Simulation summary

Compound, Space group, System, Functional, Remark, Surface energy [J/m²]
(100)-oriented Ni2AuZn surface, Pmmn, 4.2 Å thick, DFT-PBEsol, -, 1.58
(10-10)-oriented CaZnIn surface, P-62m, 12.6 Å thick, DFT-r2SCAN, -, 0.78
(010)-oriented MnP-type iridium monosilicide surface, -, 6.5 Å thick, vdW-DF3-opt1, doubtful: it includes the strain energy of another functional's geometry, 2.15
(100)-oriented RbNa2AuO2 surface, Pnnm, 11.2 Å thick, r²SCAN+SOC, doubtful: it includes the strain energy of another functional's geometry, 0.62